DFT results

When a (010)-oriented surface of Zr2ZnAl in Amm2 (8.4 Å thick film) is calculated with PBEsol, the workfunction is 3.41 eV.
We ran PBEsol on Cr6RuPd in Pm-3 and found that its DOS near EF (about ±0.4 eV) is 1.325 states/eV per atom.
When Mg2Rh4SnGe in P4/mmm is calculated with r2SCAN, the a-axis length is 4.338 Å and the c-axis lattice parameter is 6.245 Å.
When the (100) surface of Mg5Sb in Cmmm (11.1 Å film) is calculated with r2SCAN, the specific surface energy is 0.64 J/m^2.
When ScHfCoZn in P4mm is calculated with HSE06, the computed bandgap is 0.00 eV.
We ran rev-vdW-DF2 on bismuth disulfide (BiS2) in C2/m and found that its electron effective mass is 0.37 m0.
We ran HSE06 on a neutral Cl vacancy in MgAgCl3 in R-3 (periodic cell with 40 atoms) and found that its computed E_gap (HOMO-LUMO) is 1.173 eV, its net spin magnetic moment per cell is 1 μ_B and its largest single-site spin moment (m_max) is 0.168 μ_B.
When Si on the As site (next to 2 Al and 2 In) in In2AlAs3 in C2221 (1/12 substitution) is calculated with TPSS (remark: doubtful: it includes the strain energy of another functional's geometry), the substitution energy E_sub is 1.80 eV.
When vanadium on the Si site in hexagonal moly disilicide (1/18 substitution) is calculated with TASK (remark: doubtful: the moment doesn't fit the electron count, so bands are partly filled on this k-mesh), the net spin magnetic moment per cell is 1.149 μ_B and the largest single-site spin moment (m_max) is 1.737 μ_B.
We ran r2SCAN on NbIr2 in I41/amd and found that its heat of formation is -0.65 eV/atom.
We ran r2SCAN on a neutral In vacancy (site 1 of 2) in MgIn2HfO6 in R3 (periodic cell with 40 atoms) and found that its net spin magnetic moment per cell is 3 μ_B and its largest single-site spin moment (m_max) is 0.665 μ_B.
When Hg3Zn3Se4Te2 in Cm is calculated with HSE12, the computed maximum bandgap in the neighbourhood of the Fermi energy is 1.195 eV and the computed E_gap (HOMO-LUMO) is 1.195 eV.
When ThRhSb in F-43m is calculated with HSEsol, the computed Eg^dir is 1.686 eV.
When SnGeSe2 in P21/m is calculated with r2SCAN+rVV10, the volume per atom is 25.5 Å3/atom.
When a two-dimensional crystal of Ti2ZrMoTe8 in P2/m (2-layer stack) is calculated with HISS (remark: not the ground state), the net magnetization is 0.22 Bohr magnetons per atom.
When Al on the In site in MAX-phase Zr2InN (1/8 substitution) is calculated with HSE06, the substitution energy E_sub is 0.06 eV.